Simulation summary

compound; system; method; remark; result
pseudomorphic Ru on clean cubic TaN(100); -; rev-vdW-DF2; "the same calculation in r2SCAN+rVV10 missed its lab check on wetting; a layer relaxed to another structure in this method; includes a change of the substrate itself; a form with a torn or sheared substrate is lower; a soft, vacancy-free slab, unlike the real crystal; the slab's layers can slide, which moves energies by 0.2 eV"; energy per atom to add monolayer 3 from the unstrained bulk metal 0.23 eV
amorphous Ga-Zn mixed oxide with a molar Ga-to-Zn ratio of 1:1; "Ga atom (bonded to 4 O; 3.14 Å from the defect) at an O vacancy (charge +2; the missing O was bonded to 2 Ga and 1 Zn; nearest metals Zn at 2.7 Å, Ga at 2.7 Å, Ga at 3.1 Å, Zn at 3.7 Å and Ga at 3.8 Å)"; HSE06 on r2SCAN geometries; "such values missed their lab check; a learned potential made the glass"; quadrupole coupling C_Q of ⁷¹Ga 13.2 MHz
titanium substituted for silicon at the (114)[1-10] symmetrical tilt grain boundary in C11b-structured WSi2; solute swapped for a Si atom 0.2 Å from the plane of the boundary, one per 0.82 nm² of boundary area; r2SCAN; not checked against measurements; segregation energy from a substitutional site in bulk WSi2 (negative if bound) -1.48 eV
alpha-BeO; Si_i defect; r2SCAN with HSE06 band edges; "a lower state may be missing; an unsure finite-size correction"; "zero phonon line (electron capture at charge +4) 5.62 eV; relaxation energy (electron capture at charge +4) 4.01 eV; emission width at 300 K (electron capture at charge +4) 1.10 eV"
InGaZnO4 (amorphous, bare surface); "surface Zn atom (bonded to 3 O, and to N of the adsorbate; 1.6 Å below the adsorbate-free surface's top heavy atom) beside reacted Ti(NMe2)4 (split into C6H18N3Ti (on O and Zn) and C2H6N (on Ga)), surface coverage 0.86 nm⁻²"; r2SCAN ΔSCF on r2SCAN+rVV10 geometries; "its lab check passed, but had no case like this; one small patch, and a learned potential made the glass; its calibration, in a metal, may not carry over; other products may be lower"; core-level Zn 2p3/2 binding energy (from the vacuum level of the adsorbate-free surface, calibrated to one measured line) 1027.09 eV
gas-phase dissociative electron attachment e⁻ + Sn(allyl)Cl3 → SnCl3 + allyl⁻; -; B2GP-PLYP-D3(BJ)//ωB97X-D3(BJ); not checked against measurements; thermochemical threshold energy at 0 K 1.81 eV
amorphous In-Ga oxide (In:Ga = 3:1); O atom (bonded to 3 In at 2.02 to 2.11 Å), defect-free, quenched sample 2; LAK on r2SCAN geometries; "such values missed their lab check; a learned potential made the glass"; quadrupole coupling C_Q of ¹⁷O 4.59 MHz
oxygen vacancy near the a-SiO2/a-InGaZnO4 interface (model 2); d_int = 3.2 Å (in a-InGaZnO4, from interface #1); HISS; "one site in one model; a metastable level in HSE06; the glass itself may hold the carrier; the same calculation in HSE06 missed its lab check"; transition level above valence band of amorphous InGaZnO4 (+1/0) 2.64 eV
bare Ge(100) in the p(2×2) buckled-dimer reconstruction; Ge2H6 adsorbed, slab cell with a surface area of 1.28 nm²; r2SCAN+rVV10; -; "change in the cell's dipole moment on adsorption (positive if its positive end points outward) 0.30 e Å; zero-point correction to the adsorption energy 0.00 eV; harmonic entropy of adsorption (250 °C, 1 bar) -152 J/(mol K)"
reaction C2H2* → 2 CH* on Si-terminated hexagonal MoSi2(10-11); -; harmonic transition-state theory on rev-vdW-DF2; "this method missed its lab check on barriers; a much lower path may exist"; "log10 of the forward rate constant in s⁻¹ (200 °C) -2.9; log10 of the forward rate constant in s⁻¹ (300 °C) 0.0; log10 of the forward rate constant in s⁻¹ (400 °C) 2.0; log10 of the backward rate constant in s⁻¹ (300 °C, per site at unit coverages) 0.8; log10 of the reaction probability per collision from the gas (300 °C) 0.0"
gaseous GaH2Br; name: bromodihydridogallium; CCSD(T)//ωB97X-D3(BJ); -; vertical ionization energy 10.50 eV
gas-phase reaction PH2(NH2) → PH + NH3; -; transition-state theory on ωB97M-V//PBE0-D3(BJ); "not checked against measurements; the products need a change of spin"; "log10 of the high-pressure rate constant in s⁻¹ (200 °C) -13.6; log10 of the high-pressure rate constant in s⁻¹ (300 °C) -8.9; log10 of the high-pressure rate constant in s⁻¹ (400 °C) -5.6"
H/Si(110) (1 H on each first-layer Si); reaction Si-H* + SiCl4 → Si-SiCl3* + HCl, slab cell with a surface area of 1.25 nm²; ωB97M-V//r2SCAN+rVV10; r2SCAN+rVV10 missed its lab check on barriers; "activation barrier (from the adsorbed state) 3.08 eV; transition-state energy (relative to the separated reactants) 2.71 eV"
regular Hf-O bond near the interface of monoclinic HfO2(001) on amorphous SiO2; 0.3 Å into the monoclinic HfO2 from interface 1, total charge 0, reaction: Hf-O + NH3 → Hf-NH2 + H-O; RPBE; "one path at one site in one model; not checked against measurements"; "forward barrier 2.06 eV; reverse barrier 0.71 eV; reaction energy (final less initial state) 1.34 eV"
w-ZnO with a 180° domain wall on (10-10); zigzag inversion domain boundary of IDB* type, (0001) biaxial strain of +3%; r2SCAN+rVV10; -; "mean bond length of Zn (inside a domain) 1.988 Å; mean bond length of Zn (at the wall) 1.990 Å; mean bond length of Zn (at the moving wall's transition state) 2.007 Å"
clean GaAs(111)A-(2×2) surface; reaction As2(g) → As2* (adsorption of a growth species), lateral cell area of 1.66 nm²; r2SCAN+rVV10; "not checked against measurements; includes a rearrangement of the surface"; adsorption energy (negative if bound) -1.12 eV